Within r²SCAN+rVV10, Co₇Ga (Fm3̄m, no. 225) is found to have a near-Fermi-level density of states (DOS, window half-width ≈ 0.4 eV) of 0.779 states/eV per atom, a DOS spin polarization near EF of -64.85 % and a maximum local spin moment of 1.916 μ_B. Within r²SCAN+SOC, a zinc atom occupying an aluminum lattice site (next to 8 Al and 4 W) in W₂RuAl₅ (P4/mmm, no. 123) (substituted fraction x = 1/20) is found to have a near-Fermi-level density of states (DOS, window half-width ≈ 0.4 eV) of 0.535 states/eV per atom. Within PBEsol, a neutral magnesium vacancy defect in MgCrGaS₄ (Imma, no. 74) (28-atom cell, μi = μi(pure element)) is found to have a defect formation energy of 4.0 eV. Within PBEsol, Ni substituting for Zn in ilmenite-type ZnTiO3 (R-3) (1 in 8) is found to have a cell spin magnetic moment of 2 μ_B and a maximum local spin moment of 1.520 μ_B. Within PBEsol, LaCoAl (C2/m) is found to have a volume of 19 Å³/atom. A (100) slab of NiHfAs₂ (P4/nmm, no. 129) (slab thickness = 9.5 Å) was studied in r²SCAN, where its near-Fermi-level density of states (DOS, window half-width ≈ 0.2 eV) equals 0.644 states/eV per atom. Within MS-B86bl, a (001) slab of Hf₂CrN₃ (I4/mmm, no. 139) (slab thickness = 6.6 Å) is found to have a magnetic moment per atom of 0.5 μB per atom. Within PBEsol, LaY₃O₆ (R3, no. 146) is found to have a calculated widest gap in the density of states around EF of 4.162 eV and a calculated E_gap (HOMO-LUMO) of 4.162 eV. Within PBEsol, Ti₂VFe (P4/mmm, no. 123) is found to have an elastic constant C13 of 124.7 GPa, an elastic constant C33 of 237.7 GPa, an elastic constant C44 of 69.80 GPa, a Poisson's ratio (Hill) of 0.329, a longitudinal acoustic velocity (polycrystalline average) of 6.485 km/s and an isotropic aggregate VS of 3.271 km/s. ZnCdHg2Te4 (P-42m) was studied in LDA (remark: doubtful: it includes the strain energy of another functional's geometry), where its mixing enthalpy with respect to P4̄3m ZnHg₃Te₄ and P4̄3m ZnCd₃Te₄ equals 1.637 meV per atom. Within PBEsol, the (010) surface of SrIrCuO5 (C2/c) (9.4 Å film) is found to have a calculated energy gap of 0.0 eV. Within r²SCAN, a (110) slab of Mn₂IrSi (F4̄3m, no. 216) (slab thickness = 4.1 Å) is found to have a near-Fermi-level density of states (DOS, window half-width ≈ 0.2 eV) of 0.593 states/eV per atom, a DOS spin polarization near EF of -40.34 % and a maximum local spin moment of 4.216 μ_B. V₄O₂H₇F (P1, no. 1) was studied in r²SCAN, where its formation energy equals -0.8 eV atom⁻¹. A neutral gallium vacancy defect in Ni₉Ga₂As (P4/mmm, no. 123) (cell size N_atoms = 48) was studied in PBEsol, where its near-Fermi-level density of states (DOS, window half-width ≈ 0.4 eV) equals 0.970 states/eV per atom, its DOS spin polarization near EF equals -19.60 %, its cell spin magnetic moment equals 6.452 μ_B and its maximum local spin moment equals 0.357 μ_B. Within r²SCAN, an iron atom occupying a chromium lattice site in CrAu₆In (P4/mmm, no. 123) (substituted fraction x = 1/4) (remark: not the ground state; doubtful: the run may have ended in a false, metastable or unconverged electronic or spin state) is found to have a near-Fermi-level density of states (DOS, window half-width ≈ 0.4 eV) of 0.392 states/eV per atom and a DOS spin polarization near EF of -4.10 %. Within SOGGA, a neutral Hf vacancy in ScHf2Pt9 (P4/mmm) (24-atom cell, from the pure elements) (remark: doubtful: it includes the strain energy of another functional's geometry) is found to have a defect formation energy of 6.2 eV. A neutral Pd vacancy (12-fold site) in Pd5SnSe (P4/mmm) (28-atom cell, from the pure elements) was studied in mBEEF (remark: doubtful: it includes the strain energy of another functional's geometry), where its defect formation energy equals 1.0 eV. A ruthenium atom occupying a rhodium lattice site in RhCo₃Al₄ (P4/mmm, no. 123) (substituted fraction x = 1/4) was studied in WC (remark: doubtful: it includes the strain energy of another functional's geometry), where its energy of substitution equals 0.7 eV. Hf₂Zr₂PtAu₃ (I4mm, no. 107) was studied in r²SCAN+SOC, where its formation energy equals -0.7 eV atom⁻¹. A neutral Ge vacancy (5-fold site) in YPt2Ge2 (P4/nmm) (30-atom cell, from the pure elements) was studied in optB88-vdW (remark: doubtful: it includes the strain energy of another functional's geometry), where its defect formation energy equals 0.6 eV. Within HISS, Ba2TiSnO6 (Fm-3m) is found to have a calculated widest gap in the density of states around EF of 5.307 eV and a calculated E_gap (HOMO-LUMO) of 5.307 eV. A (100) slab of LaRhNiSnSb (P4/nmm, no. 129) (slab thickness = 8.8 Å) was studied in r²SCAN+rVV10 (remark: doubtful: it includes the strain energy of another functional's geometry), where its specific surface energy equals 1.3 J m⁻². A (112̄0) slab of La₂NiTiO₆ (R3̄, no. 148) (slab thickness = 11.1 Å) was studied in PBEsol (remark: not the ground state), where its E_vac − E_VBM equals 4.8 eV. A silicon atom occupying a boron lattice site in AlBN₂ (P3m1, no. 156) (substituted fraction x = 1/9) was studied in r²SCAN, where its lattice parameter a equals 2.879 Å, its cell length c equals 4.684 Å, its d_avg (doped site to nearest atom) equals 1.760 Å and its ΔV_atom/V_atom equals 2.310 %. A (110) slab of CoPtCuAl₅ (P4mm, no. 99) (slab thickness = 4.0 Å) was studied in HSE12s, where its magnetic moment per atom equals 0.3 μB per atom. Within PBEsol, Ir4Zn5 (I4/mmm) is found to have a compression modulus of 205 GPa. Within PET-OMat-S (machine-learned potential), a (110) slab of TiMnIrGe (F4̄3m, no. 216) (slab thickness = 10.5 Å) is found to have a specific surface energy of 1.8 J m⁻². Zr2TiGe2 (P4/mbm) was studied in PBEsol, where its volume equals 18 Å³/atom. A tin atom occupying an aluminum lattice site (site 1 of 3) in Y₂IrPt₃Al₄ (P4̄m2, no. 115) (substituted fraction x = 1/16) was studied in r²SCAN, where its lattice parameter a equals 4.196 Å, its cell length c equals 10.38 Å, its doped-site bond distance d_avg, averaged over the 4 nearest neighbours equals 2.630 Å and its ΔV_atom/V_atom equals 1.015 %. Ba4N2HBr (R-3m) was studied in HSE06, where its lattice parameter a equals 4.070 Å and its cell length c equals 44.45 Å. Mg5CdLa8Ge2 (I4/mmm) was studied in PBEsol, where its formation energy equals -0.3 eV atom⁻¹. Within PBEsol, a cadmium atom occupying a lanthanum lattice site in rhombohedral LaGaO₃ (substituted fraction x = 1/8) (remark: doubtful) is found to have a cell spin magnetic moment of 0.270 μ_B and a maximum local spin moment of 0.021 μ_B.